Calculated properties

According to rev-vdW-DF2, the elementary step CH3C(O)2CHC(CH3)O* + O* → CH3C(O)2CHC(CH2)O* + OH* on Mo(111) (remark: this method missed its lab check) has an Ea relative to separately adsorbed reactants of 0.57 eV.

At the r2SCAN+rVV10//rev-vdW-DF2 level, the reaction cymene* + O* → cyclo[C(CH(CH2)(CH3))CHCHC(CH3)CHCH]* + OH* on Ru(10-15) (cymene: p-cymene) (remark: the same calculation in rev-vdW-DF2 missed its lab check) shows an Ea relative to separately adsorbed reactants of 1.57 eV.

According to RPBE//rev-vdW-DF2, the elementary step CH2CHCHCH2O* + O* → CH2CHCHCHO* + OH* on Rh(211) has an Ea relative to separately adsorbed reactants of 1.47 eV.

At the RPBE//rev-vdW-DF2 level, the reaction between adsorbed Ir(acac)3 and one O adatom that leaves Ir(CH3C(O)CC(CH3)O)(acac)2 and OH bound to Ir(211) (acac: acetylacetonate) shows an Ea relative to separately adsorbed reactants of 1.21 eV.

At the rev-vdW-DF2 level, the elementary step *WCl5 + *AlH3Cl → *WHCl5 + *AlH2Cl on the W(110) surface (remark: this method missed its lab check; the barrier may be far too high, as the path may not begin at the reactant's lowest pose; only an estimate, as no saddle converged) shows an Ea relative to separately adsorbed reactants of 1.74 eV.